Simulation summary

CoPd4Pt4 [Cm] by EAM (force field) -> mean atomic volume 14.3 Å^3/atom
Cd6Te3S2Se [No. 8] by r²SCAN -> mean atomic volume 30.6 Å^3/atom
Al3BNP3 [Cm] by r²SCAN+D4 -> mean atomic volume 15.5 Å^3/atom
Ni2AuIn [No. 225] by GGA-PBEsol -> mean atomic volume 14.1 Å^3/atom
LaAuO [P4/nmm] by r²SCAN+D3(BJ)-ATM -> mean atomic volume 20.4 Å^3/atom
Co6Mg3Al2Si [Immm] by SevenNet-l3i5 (machine-learned potential) -> mean atomic volume 12.1 Å^3/atom
MgHgCd6S4Se4 [No. 6] by PET-MAD-S 1.6 (machine-learned potential) -> mean atomic volume 26.8 Å^3/atom
MgZn2S3 [No. 36] by MS1 -> mean atomic volume 20.9 Å^3/atom
LiCd2GaSeS3 [Cm] by MACE-MPA-0 (machine-learned potential) -> mean atomic volume 24.3 Å^3/atom
TlCuS [P4/nmm] by DFT-LDA -> mean atomic volume 19.2 Å^3/atom
SrNiSi2 [No. 160] by r²SCAN+rVV10 -> mean atomic volume 19.1 Å^3/atom
Cs5CuAs2 [No. 166] by r²SCAN -> mean atomic volume 39.1 Å^3/atom
Mn2SnPb3 [Fmm2] by MACE-MPA-0 (machine-learned potential) -> mean atomic volume 23.6 Å^3/atom
V2MnMo [No. 123] by PET-OMat-S (machine-learned potential) -> mean atomic volume 13.3 Å^3/atom
Sb6Se4Te5 [C2/m] by MACE-MPA-0+D3(BJ) (machine-learned potential) -> mean atomic volume 29.5 Å^3/atom
Mg2MnPd3 [No. 164] by SevenNet-l3i5 (machine-learned potential) (remark: not the ground state) -> mean atomic volume 15.8 Å^3/atom